compound  space group  method  result
VNi4P16  C2/c  r2SCAN  plasmonic quality −ε1/ε2 at 633 nm 0.00; reflectance at 633 nm 51 %; transmittance of daylight through a film 10 nm thick 18 %; contrast of the reflectance between polarisations at 633 nm 7 points; ratio of the second-greatest to the greatest of the three principal plasma energies 0.86; mean ε2 of the transitions between bands from 800 to 2500 nm 25.9
C8Cd3Si8  #156  PBEsol  net magnetic moment 0.00 μB/atom
rock-salt LaS  #225  r2SCAN  plasma energy in r2SCAN 5.82 eV; resistivity at 300 K of a square wire 8 nm wide in r2SCAN 29.2 μΩ cm; phonon-limited resistivity at 77 K by Ziman's formula 3.03 μΩ cm; rise of the phonon-limited resistivity with temperature at 300 K in r2SCAN 0.36 % per K; Drude lifetime of the electrons at 300 K in r2SCAN 8.4 fs; ratio of the highest to the lowest resistivity by direction in r2SCAN 1
Cl3CuKTl  #63  HSE06  calculated band gap 3.14 eV
Li4BeN2  R-3m  HSE06  calculated least direct gap 3.62 eV
rhombohedral O3PbZr  #160  DD-r2SCANH with spin-orbit coupling  excess of the least direct gap over the band gap by DD-r2SCANH 0.00 eV
Pd2PtTi  #139  r2SCAN  density 12.70 g/cm³; cohesive energy 5.40 eV/atom; states at Fermi level 0.284 per eV per atom
scheelite-type GeO4Zr  -  r2SCAN  density 6.02 g/cm³; energy above competing phases -15 meV/atom; cohesive energy 6.29 eV/atom